DFT results

At the r2SCAN meta-GGA level, Fe5CoRh2 [I4/mmm] shows a modulus of elasticity in shear of 111 GPa, a Young's modulus of 281 GPa, a transverse contraction ratio of 0.27, a density of 9.05 g/cm3, a modulus of hydrostatic compression of 207 GPa and a universal anisotropy index A^U of 0.22.